DFT results

Task: estimate the PET-OMat-S+D3(BJ) (machine-learned potential) result for In2SeS (space group #12).
Answer: volume 27.9 Å³/atom

Q: What does HSE06@PBE give for LaYGa2O6 (space group #155) (pressure: 5 GPa)?
A: The calculated smallest direct gap is 5.416 eV.